Simulation summary

When As3 La8 P1 Se4 (R-3m, No. 166) is calculated with DFT-PBEsol, the density of states within about 0.4 eV of the Fermi energy is 0.430 states/eV per atom.
When the Au1 Hf1 In1 (001) surface (Cmcm, No. 63) (6.8 Å thin film) is calculated with r2SCAN+SOC (remark: doubtful: it includes the strain energy of another functional's geometry), the specific surface energy is 1.34 J m⁻².
When the Cd2 Mg1 S5 Zn2 (010) surface (Cm, No. 8) (7.9 Å thin film) is calculated with GAM, the E_vac − E_VBM is 6.23 eV.
We ran DFT-r2SCAN on the v_Ir⁰ defect in Ir1 Pd1 Pt6 (P4/mmm, No. 123) (supercell size: 32 atoms) and found that its average outward displacement of the defect's nearest neighbors is -0.043 Å and its maximum change in position of a host atom is 0.050 Å.